At the r²SCAN level, ordered Na₀.₅Li₀.₅BeF₃ in Pbca shows a net spin moment of 0.0 Bohr magnetons per atom.
At the r²SCAN level, LiOs₂Be₇Si₂ in P3m1 shows a volume per atom of 10 Å³ per atom.